Computed values

DFT (PBE) predicts that GaAl3O6 (R-3) has an E_form of -2.7 eV/atom.

r²SCAN+D3(BJ) predicts that PbHgTe2 (R3m) has a theoretical band gap of 0.4 eV.

DFT (PBEsol) predicts that Au2InAs (Pmn2_1) (remark: doubtful: it includes the strain energy of another functional's geometry) has an E_form of 0.0 eV/atom.

DFT (PBEsol) gives YAlO3 (R-3c) (+0.5% biaxial strain in the (0001) plane) a total energy per atom referenced to zero strain of 0.674 meV per atom and a mean biaxial stress (tension positive) of 2.457 GPa.

DFT (PBE) predicts that BaSnHf2O6 (P4/mmm) has a theoretical minimum direct band gap of 3.177 eV.

GW (G0W0 from PBE) predicts that SnGeSeTe (Pmn2_1) (under uniaxial strain of +1.5% in the [100] direction, other dimensions fixed) has a theoretical band gap of 0.6 eV.

DFT (r2SCAN) gives Ni4SiGe3 (Pmn21) (-3% uniaxial strain along [001]) (remark: doubtful) a total energy per atom referenced to zero strain of 4.753 meV per atom.

DFT (PBE) predicts that InGa2Al2Sb5 (R3m) has an a-axis lattice constant of 4.458 Å, a c-axis length of 54.66 Å, a crystal density of 4.856 g cm⁻³, a mean NN distance of 2.708 Å, a shortest Al–neighbor distance in the first coordination shell of 2.687 Å and a longest Al–neighbour distance in the first coordination sphere of 2.718 Å.